First-principles data

Bi2RuScO6 [P4/mmm]
functional: GGA-PBEsol
DOS within ~0.2 eV of E_F: 0.376 states/eV per atom
spin polarization near the Fermi level: -23.90 %
largest on-site spin moment: 0.825 μB

RhBi2 [C2/m, no. 12]
functional: rev-vdW-DF2
DOS within ~0.2 eV of E_F: 0.580 states/eV per atom

Co3Cu [P-6m2], -0.8% biaxial strain in the (0001) plane
functional: DFT-LDA
DOS within ~0.2 eV of E_F: 1.003 states/eV per atom
mean Fermi velocity ⟨v_F⟩: 2.743 10⁵ m/s
spin polarization near the Fermi level: -60.00 %
largest on-site spin moment: 1.547 μB

Sr2CuWO6 [I4/m], +0.75% biaxial strain in the (100) plane
functional: r²SCAN
DOS within ~0.2 eV of E_F: 0.291 states/eV per atom
energy relative to the unstrained structure: 0.893 meV atom⁻¹
average in-plane stress (σ_xx + σ_yy)/2 (tensile > 0): 1.777 GPa